Task: estimate the r2SCAN result for SrCu2Si2 (I4/mmm).
Answer: formation energy -0.38 eV per atom

Q: What does r2SCAN give for BaLaNi2N2 (Pmn21)?
A: The formation energy is -0.76 eV per atom.

Task: estimate the r2SCAN result for NiOsIr2 (P4/mmm).
Answer: formation energy 0.02 eV per atom

Task: estimate the rev-vdW-DF2 result for AgAlP2S6 (C2).
Answer: formation energy -0.47 eV per atom